DFT results

According to r2SCAN-D4/SMD//B3LYP-D4, the aqueous cleavage of the Si-Ge bond of Si(OSiH3)3-GeH3 (a cluster model of SiGe under its native oxide) by F⁻ (3 further explicit waters, etchant at 1 mol/L, associative path) (remark: this method missed its lab check; rough, as its top isn't a saddle; ωB97M-V's barriers for Ge and SiGe are far above those from measured etch rates) has an activation free energy at 25 °C (largest rise from the reactants or any earlier minimum) of 42.6 kJ/mol and a log10 of the Eyring rate constant per bond (s⁻¹) at 25 °C and 1 M etchant of 5.3.

According to ωB97M-V/C-PCM//B3LYP-D4, HCl-induced Ga–O bond scission in Ga(OH)2(H2O)-OSi(OH)3 (a cluster representing gallium silicate) in water (3 extra explicit H2O, [preassociated etchant] = 1 M, via initial coordination of the entering group to the metal) (remark: this method missed its lab check; the metal has fewer neighbors than in many solids, so may react far more easily than its film; the metal may hold too few waters; ωB97M-V's barriers on metals are below measured ones; forms with a further bridge, which can be much lower, were left out) has an activation free energy at 25 °C (largest rise from the reactants or any earlier minimum) of 29.8 kJ/mol and a log10(k_Eyring/s⁻¹) per bond at 25 °C with 1 mol/L pre-associated etchant of 7.6.

According to r2SCAN-D4/SMD//B3LYP-D4, the aqueous oxidation of the Si-Si bond of SiH2-SiH2 in the ring SiH2(SiH2)3 (a cluster model of amorphous silicon) by HO2⁻ (3 further explicit waters, etchant at 1 mol/L, a second alternative to the lowest path found, multistep oxidation) (remark: this method missed its lab check) has an activation free energy at 25 °C (largest rise from the reactants or any earlier minimum) of 25.7 kJ/mol.

According to DLPNO-CCSD(T)/CBS//B3LYP-D4 plus ωB97M-V/SMD solvation, the reaction of the F⁻ anion with Si(OH)3–N(CH3)2 (model compound for SiCN) that cleaves the Si–N linkage in water (3 added explicit waters, c(etchant) = 1 mol/L, along the associative path) (remark: this method missed its lab check; ωB97M-V's Si-N barriers are far below those from measured etch rates) has an activation free energy at 25 °C (largest rise from the reactants or any earlier minimum) of 51.6 kJ/mol and a log10 of the Eyring rate constant per bond (s⁻¹) at 25 °C and 1 M etchant of 3.8.

According to r2SCAN-D4/SMD//B3LYP-D4, the aqueous oxidation of the Si-H bond of Si(OSiH3)(SiH3)2-H (a cluster model of silicon's native oxide) by HO2⁻ (with 3 extra water molecules treated explicitly, 1 mol L⁻¹ etchant, oxidation via a multistep mechanism) (remark: this method missed its lab check) has an activation free energy at 25 °C (largest rise from the reactants or any earlier minimum) of 22.7 kJ/mol and a log10 of the Eyring rate constant per bond (s⁻¹) at 25 °C and 1 M etchant of 8.8.

At the PBE0-D3(BJ)/SMD//B3LYP-D4 level, the aqueous cleavage of the Ge-H bond of GeH(SiH3)F-H (a cluster model of SiGe) by HF2⁻ (3 further explicit waters, etchant at 1 mol/L, associative path) (remark: this method missed its lab check; ωB97M-V's barriers for Ge and SiGe are far above those from measured etch rates) shows an activation free energy at 25 °C (largest rise from the reactants or any earlier minimum) of 115.4 kJ/mol and a log10 of the Eyring rate constant per bond (s⁻¹) at 25 °C and 1 M etchant of -7.4.

According to r2SCAN-D4/SMD//B3LYP-D4, the aqueous-phase H2O2 oxidation of the Si(OH)2F-SiH3 cluster model of Si at its Si-Si bond (with 3 extra water molecules treated explicitly, 1 mol L⁻¹ etchant, oxidation via a multistep mechanism) (remark: this method missed its lab check) has an activation free energy at 25 °C (largest rise from the reactants or any earlier minimum) of 38.8 kJ/mol and a log10 of the Eyring rate constant per bond (s⁻¹) at 25 °C and 1 M etchant of 6.0.

According to LC-ωPBE-D3(BJ)/SMD//B3LYP-D4, the hydrolytic cleavage of the Si–N bond of Si(NH2)2-NH in the cyclic silicon nitride cluster Si(NH2)2NH(SiH2NH)2 by aqueous acid (H3O⁺) (associative alternative to the lowest reaction path identified, at 1 M etchant with 3 more explicit waters) (remark: this method missed its lab check; ωB97M-V's Si-N barriers are far below those from measured etch rates) has an activation free energy at 25 °C (largest rise from the reactants or any earlier minimum) of 35.1 kJ/mol.

According to DLPNO-CCSD(T)/CBS//B3LYP-D4 plus ωB97M-V/SMD solvation, the splitting of the Si–Cl bond in SiH(SiH3)2–Cl (a cluster mimicking Si after halogen-based etching) by molecular water under aqueous conditions (neat H₂O, 3 added explicit H₂O, direct route other than the lowest-lying one located, no intermediate adduct) (remark: this method missed its lab check) has an activation free energy at 25 °C (largest rise from the reactants or any earlier minimum) of 47.8 kJ/mol.

At the ωB97M-V/C-PCM//B3LYP-D4 level, H3O⁺-mediated acid hydrolysis of Si(OH)3-Cl at the silicon–chlorine bond in aqueous media (3 added explicit waters, c(etchant) = 1 mol/L, along the associative path) (remark: this method missed its lab check; probably too high, as the hydronium must stay beside the bond) shows an activation free energy at 25 °C (largest rise from the reactants or any earlier minimum) of 70.5 kJ/mol and a log10 of the Eyring rate constant per bond (s⁻¹) at 25 °C and 1 M etchant of 0.4.

At the ωB97M-V/SMD//B3LYP-D4 level, the aqueous reaction SiF2NH(SiH2NH)2 (ring cluster model of silicon nitride) + OH⁻ with Si–N cleavage at SiF2-NH (associative alternative to the lowest reaction path identified, at 1 M etchant with 3 more explicit waters) (remark: this method missed its lab check; ωB97M-V's Si-N barriers are far below those from measured etch rates) shows an activation free energy at 25 °C (largest rise from the reactants or any earlier minimum) of 53.5 kJ/mol.

According to PBE0-D3(BJ)/SMD//B3LYP-D4, the aqueous cleavage of the Ti-N bond of Ti(OH)3-NH2 (a cluster model of the oxidised surface of a nitride of Ti) by H3PO4 (3 further explicit waters, etchant at 1 mol/L, an alternative to the lowest path found, a path on which the metal first binds the new group) (remark: this method missed its lab check; the metal has fewer neighbors than in many solids, so may react far more easily than its film; the metal may hold too few waters; ωB97M-V's barriers on metals are below measured ones) has an activation free energy at 25 °C (largest rise from the reactants or any earlier minimum) of 45.4 kJ/mol.